Simulation summary

r2SCAN gives CoPt$_2$ (No. 63) an interband ε2 (0.5 eV) of 95, an interband ε2 (0.75 eV) of 77, an interband ε2 (1 eV) of 55, an interband ε2 (1.25 eV) of 48, an interband ε2 (1.5 eV) of 45 and an interband ε2 (2 eV) of 29. r2SCAN+U gives BaEu$_2$CoO$_5$ (No. 71) an interband ε2 (3 eV) of 0.49 and an interband ε2 (5 eV) of 1.6. r2SCAN predicts that Sc$_2$HfN$_2$ (No. 166) has an interband ε2 (3 eV) of 6.2 and an interband ε2 (5 eV) of 4.5.